Simulation summary

Task: estimate the rev-vdW-DF2 on r²SCAN+rVV10 geometries result for one CO2 molecule in glassy SiO$_2$ of low density (most stable site in a single supercell, center 3 Å from the nearest unperturbed host atom, shortest guest–host distance d(C–O) = 3.01 Å) (remark: not checked against measurements; the glass is a bond-switching model).
Answer: solution energy (relative to the free gas, negative if bound) -0.37 eV

Q: What does PBEsol on rescaled r²SCAN geometries give for the bound vacancy–hydrogen pair in Ru (P6$_3$/mmc) (H neighboring 3 Ru, incl. vacancy formation, μ_H from H$_2$(g)) (remark: not checked against measurements)?
A: The solution energy without ZPE correction is 2.63 eV and the energy of solution corrected for zero-point vibrations using r2SCAN frequencies is 2.68 eV.

Task: estimate the r²SCAN on r²SCAN+rVV10 geometries result for one H2 molecule in Nb$_2$O$_5$ with an amorphous structure (most stable site in a single supercell, center 2.46 Å from the nearest unperturbed host atom, shortest guest–host distance d(H–Nb) = 2.46 Å) (remark: not checked against measurements; a learned potential made the glass).
Answer: solution energy (relative to the free gas, negative if bound) -0.06 eV

Q: What does RPBE on rescaled r²SCAN geometries give for N trapped at a vacancy of Ti in TiAl3 (I4/mmm) (N next to 4 Al and 1 Ti, including the vacancy's formation, N taken from N2 gas, removed Ti referred to the pure element) (remark: not checked against measurements)?
A: The solution energy without ZPE correction is 1.93 eV and the energy of solution corrected for zero-point vibrations using r2SCAN frequencies is 1.94 eV.

Q: What does r2SCAN give for Pt on N's site in TiN (Fm-3m) (rich limits set by the pure elements or spontaneous vacancies, ignoring other compounds) (remark: not checked against measurements)?
A: The Pt impurity formation energy in the Ti-rich limit, referenced to bulk Pt is 4.07 eV and the Pt impurity formation energy in the N-rich limit, referenced to bulk Pt is 6.28 eV.

Q: What does PBEsol on r²SCAN geometries give for a copper-on-nitrogen substitution in Ti$_2$N (P4$_2$/mnm) (remark: not checked against measurements)?
A: The heat of solution of copper (references: bulk Cu, N$_2$) is 7.40 eV.

Task: estimate the r²SCAN+rVV10 on r²SCAN geometries result for an extra Co atom in hydrogenated amorphous silicon carbonitride (SiCN:H) with 39% H (charge 0, mean over cells' lowest sites) (remark: not checked against measurements; the glass is a bond-switching model).
Answer: solution energy with respect to elemental bulk Co 1.95 eV and E$_{sol}$ (ref. free Co atom) -2.94 eV

Task: estimate the r²SCAN on r²SCAN+rVV10 geometries result for one Cl2 molecule in carbon-doped oxide (SiCOH) with two CH3 for every three Si (amorphous Si$_{27}$C$_{18}$O$_{45}$H$_{54}$ model) (most stable site in a single supercell, center 1.96 Å from the nearest unperturbed host atom, shortest guest–host distance d(Cl–H) = 2.74 Å) (remark: not checked against measurements; the glass is a bond-switching model; for the intact gas, which may also react with the glass).
Answer: solution energy (relative to the free gas, negative if bound) 0.03 eV

Task: estimate the rev-vdW-DF2 on r²SCAN+rVV10 geometries result for one NH3 molecule in Si$_{40}$C$_{44}$H$_{60}$ model of a-SiC:H at 42 at% H (lowest-energy site in one cell, centered 1.76 Å from the nearest atom of the pristine glass, shortest H–H contact 1.82 Å) (remark: not checked against measurements; the glass is a bond-switching model).
Answer: solution energy (relative to the free gas, negative if bound) -0.22 eV

Q: What does r²SCAN on r²SCAN+rVV10 geometries give for one Ne atom in hydrogen-free silicon oxycarbide glass with 9 atomic percent carbon (simulated as Si$_{42}$C$_{10}$O$_{64}$) (most stable site in a single supercell, center 2.92 Å from the nearest unperturbed host atom, shortest guest–host distance d(Ne–O) = 2.93 Å) (remark: not checked against measurements; the glass is a bond-switching model)?
A: The solution energy (relative to the free gas, negative if bound) is -0.06 eV.

Task: estimate the PBEsol on r²SCAN geometries result for an indium-on-nickel substitution in AlNi (Pm-3m) (rich limits from the elemental reference phases or the onset of spontaneous vacancy formation, neglecting secondary compound phases) (remark: not checked against measurements).
Answer: In impurity formation energy in the Ni-rich limit, referenced to bulk In 3.13 eV and In impurity formation energy in the Al-rich limit, referenced to bulk In 2.01 eV

Task: estimate the r²SCAN on r²SCAN+rVV10 geometries result for one N2 molecule in amorphous Ta2O5 (at one cell's lowest site, centred 2.55 Å from the nearest atom of the undisturbed glass, closest contact N to Ta 2.50 Å) (remark: not checked against measurements; a learned potential made the glass).
Answer: solution energy (relative to the free gas, negative if bound) 0.47 eV